| Formula | Symmetry | Method | Result |
|---|---|---|---|
| PtNiO2 | R-3m, rhombohedral | r²SCAN | Curie temperature 408 K; mean field temperature 492 K; Curie Weiss temperature 492 K; magnon bandwidth 330 meV |
| Ni4Y8Ba5O21 | I4/m, tetragonal | r²SCAN+U | energy above hull 0.0 meV/atom; density 6.11 g/cm³ |
| ZnMg3Y6 | P2_1/m, monoclinic | r²SCAN | resistivity times mean free path along worst axis 54.5 ×10⁻¹⁶ Ω m²; spin polarisation of current -11 % |
| Zn4HfSc | Pmmm, orthorhombic | r²SCAN | nearest neighbours (Zn–Zn) 2.47 Å; nearest neighbours (Hf–Zn) 2.93 Å; nearest neighbours (Sc–Zn) 2.94 Å |
| BiAg2S3 | P-1, triclinic | r²SCAN | field gradient Vzz (Bi) -9.55 ×10²¹ V/m²; field gradient's asymmetry (Bi) 0.27; quadrupole coupling size (Bi) 97.4 MHz; highest NQR line (Bi) 16.1 MHz |
| WV2Nb | Fm-3m, cubic | r²SCAN | volume 15.0 Å³ per atom |
| Ni2LaBaAs2 | P-3m1, trigonal | r²SCAN | states at the Fermi level 0.33 per eV per atom |
| NiAgSe4 | P2/c, monoclinic | HSE | calculated band gap 0.00 eV |
| ZnGdSbO | P4/nmm, tetragonal | r²SCAN | distance to the next valence band of its spin 0.00 eV |
| PbBAsS4 | P21 | r²SCAN+rVV10 | electron density of states mass 0.89 m_e; effective density of conduction states at 300 K 2.1e+19 per cm³; distance to the next conduction band 0.10 eV; hole mass 2.1 m_e; hole density of states mass 4.8 m_e; effective density of valence states at 300 K 2.6e+20 per cm³ |
| WTa2Ba4O12 | R3m, rhombohedral | r²SCAN | shear modulus 64.4 GPa; Young's modulus 164 GPa; Poisson ratio 0.27; density 7.87 g/cm³; hydrostatic bulk modulus 119 GPa; universal anisotropy index 0.50 |
| IrSrAs | I4_1md, tetragonal | r²SCAN | mean interband ε2 from 800 to 2500 nm 33 |
| C11H10ClNO3 | P2_1, monoclinic | r²SCAN+rVV10 | electron effective mass 8.90 electron masses |
| Sn5La8P | I-4, tetragonal | r²SCAN | states at Fermi level with spin-orbit coupling 0.81 per eV per atom |
| Ca3C3Cl2 | Cmcm, orthorhombic | r²SCAN shifted to the HSE06 gap | refractive index at 589 nm (along a) 2.07; refractive index at 589 nm (along b) 2.04; refractive index at 589 nm (along c) 3.04 |
| Ba2SrPd4Sn3 | P-4m2 | r²SCAN | nearest neighbours (Pd–Sn) 2.69 Å; nearest neighbours (Sr–Pd) 2.93 Å; nearest neighbours (Ba–Pd) 3.54 Å |